DFT results

capacitor at V = 0 (film: wurtzite AlN (0001), both electrodes: TiN (111) with Ti termination), 8 cation planes thick, rock-salt TiN strained to fit the film, abrupt single-domain model, with 1/3 N removed for each outermost cation at its top interface, polarized away from the top interface, planes counted from the interface that the polarization points away from by r²SCAN+rVV10 (remark: not checked against measurements) => average cation charge from Bader analysis in cation layer 7 2.39 e, average cation charge from Bader analysis in cation layer 8 1.44 e